- tetragonal ZrTi2N3 [I4/mmm], biaxial ε∥ = +2%, (001) plane: PET-MAD-S 1.6 (machine-learned potential) strain energy Es 14.29 meV atom⁻¹, mean biaxial stress (tension positive) 10.35 GPa
- monoclinic Ta3NiSi4 [Pm], biaxial ε∥ = -4.5%, (001) plane: PET-OMAD-S (machine-learned potential) strain energy Es 43.40 meV atom⁻¹, mean biaxial stress (tension positive) -10.22 GPa
- Cu, +1% axial strain in the [111] direction: EAM (force field) strain energy Es 0.728 meV atom⁻¹, uniaxial stress (tension positive) 2.060 GPa
- BaSb2 [P21/m], -1.2% uniaxial strain along [001]: PBEsol strain energy Es 0.360 meV atom⁻¹, uniaxial stress (tension positive) -0.278 GPa
- orthorhombic HfTa2Ge6 [C222], biaxial ε∥ = -1%, (100) plane: PET-MAD-S 1.6 (machine-learned potential) strain energy Es 3.752 meV atom⁻¹, mean biaxial stress (tension positive) -3.694 GPa
- HfZr5N6 [P-6m2], +2.4% biaxial strain in the (11-20) plane, other dimensions held: PET-OMat-S (machine-learned potential) strain energy Es 23.04 meV atom⁻¹, mean biaxial stress (tension positive) 12.13 GPa
- Rb5Cl3Br2 [Immm], +1% biaxial strain in the (001) plane: PBEsol strain energy Es 0.318 meV atom⁻¹, mean biaxial stress (tension positive) 0.263 GPa
- CdI2-type HfS2, shear strain of +1.12% between the [1-100] and [11-20] directions: optB88-vdW strain energy Es 0.513 meV atom⁻¹, shear stress component 0.657 GPa
- BiSn [Fm-3m], -1% uniaxial strain along [110]: PBE+D3(BJ) strain energy Es 0.211 meV atom⁻¹, uniaxial stress (tension positive) -0.228 GPa
- tetragonal Sr2ZrSnO6 [P4/m], biaxial ε∥ = +0.5%, (110) plane: rigid-ion Morse (force field) strain energy Es 0.797 meV atom⁻¹, mean biaxial stress (tension positive) 1.834 GPa
- YRu3Si2 [P6/mmm], -3% biaxial strain in the (0001) plane, other dimensions held: PET-OMAD-S (machine-learned potential) strain energy Es 36.66 meV atom⁻¹, mean biaxial stress (tension positive) -13.48 GPa
- ErZn5 [P6/mmm], -1.5% uniaxial strain along [0001], other dimensions held: MACE-MPA-0 (machine-learned potential) strain energy Es 2.065 meV atom⁻¹, uniaxial stress (tension positive) -2.721 GPa